According to DFT (r2SCAN), Zr5Fe4Ru (space group #123) has a mean atomic volume of 16.4 Å³/atom.
According to r2SCAN+U, double perovskite Sr2MnReO6 has a mean atomic volume of 12.8 Å³/atom.
According to DFT (r2SCAN), MgCo2IrC (space group #123) has a mean atomic volume of 11.9 Å³/atom.
At the DFT (r2SCAN) level, AgZn3 (space group #194) shows a mean atomic volume of 14.8 Å³/atom.
At the r2SCAN+U level, Fe4O2(O3)(AsO4)3(O2)2 (space group #35) shows a mean atomic volume of 18.6 Å³/atom.
At the DFT (r2SCAN) level, Mg6Ir2Zn (space group #136) shows a mean atomic volume of 16.8 Å³/atom.
According to DFT (r2SCAN), CsRbAuF6 (space group #8) has a mean atomic volume of 18.1 Å³/atom.
According to DFT (r2SCAN), Pt5Ag7 (space group #6) has a mean atomic volume of 16.3 Å³/atom.
According to DFT (r2SCAN), ScMg2 (space group #12) has a mean atomic volume of 23.4 Å³/atom.
At the DFT (r2SCAN) level, TlRaIO6 (space group P312) shows a mean atomic volume of 17.4 Å³/atom.
At the DFT (r2SCAN) level, LaMnOTe2 (space group #12) shows a mean atomic volume of 23.4 Å³/atom.
At the DFT (r2SCAN) level, BaLa5Sn3 (space group #193) shows a mean atomic volume of 33.5 Å³/atom.